At the PBEsol+DMFT level, Ni-site Sn in Ta<sub>3</sub>NiS<sub>6</sub> in P6<sub>3</sub>22 (1/4 substitution) shows a maximum PM-phase persistent d-shell moment of 0.506 μB and a max. instantaneous d moment of 1.093 μB.
According to PBEsol+DMFT, BaSrNiO<sub>4</sub> in Cmcm has a maximum PM-phase persistent d-shell moment of 0.118 μB and a max. instantaneous d moment of 1.217 μB.
At the PBEsol+DMFT level, a 2D form of S<sub>4</sub>VW in #8 (1 layer) shows a maximum PM-phase persistent d-shell moment of 0.324 μB, a max. instantaneous d moment of 1.802 μB and a quasiparticle mass enhancement factor m*/m<sub>b</sub> of 1.239.
At the PBEsol+DMFT level, a (0001)-oriented slab of CoNi<sub>2</sub> (~12 Å slab cut parallel to {111} of the cubic parent structure, with Pt occupying the outermost Ni sites) shows a maximum PM-phase persistent d-shell moment of 1.113 μB, a max. instantaneous d moment of 1.694 μB and a quasiparticle mass enhancement factor m*/m<sub>b</sub> of 2.378.
At the PBEsol+DMFT level, a neutral V-on-Mo antisite (site 1 of 2) in VMo2CrN4 in P3m1 (32-atom cell) shows a maximum PM-phase persistent d-shell moment of 0.647 μB and a max. instantaneous d moment of 1.996 μB.
According to PBEsol+DMFT, GdCo<sub>3</sub>Ga<sub>2</sub> in P6/mmm has a maximum PM-phase persistent d-shell moment of 0.499 μB and a max. instantaneous d moment of 1.503 μB.
According to PBEsol+DMFT, rocksalt MnN in Fm-3m (remark: not the ground state) has a maximum PM-phase persistent d-shell moment of 3.731 μB and a max. instantaneous d moment of 3.904 μB.
At the PBEsol+DMFT level, a Hf<sub>2</sub>Mn<sub>3</sub>Ga(10-10) slab in P6<sub>3</sub>/mmc (8.5 Å thick film) shows a maximum PM-phase persistent d-shell moment of 3.389 μB and a max. instantaneous d moment of 3.562 μB.
At the PBEsol+DMFT level, the (001) surface of NiZnAs in P4/nmm (5.5 Å film) shows a maximum PM-phase persistent d-shell moment of 0.122 μB, a max. instantaneous d moment of 0.961 μB and a quasiparticle mass enhancement factor m*/m<sub>b</sub> of 1.282.
According to PBEsol+DMFT, CuSeO<sub>4</sub> in C2/c has a maximum PM-phase persistent d-shell moment of 0.853 μB and a max. instantaneous d moment of 0.938 μB.
According to PBEsol+DMFT, neutral Ge on the Si site (next to 5 Pt, 2 Si and 1 Ti) in TiPt<sub>3</sub>Si<sub>3</sub>Ge in Pm (32 atoms per supercell) has a maximum PM-phase persistent d-shell moment of 0.229 μB and a max. instantaneous d moment of 1.619 μB.
At the PBEsol+DMFT level, La3Ag2NiGa3 in P-62m shows a maximum PM-phase persistent d-shell moment of 0.081 μB, a max. instantaneous d moment of 1.016 μB and a quasiparticle mass enhancement factor m*/m<sub>b</sub> of 1.044.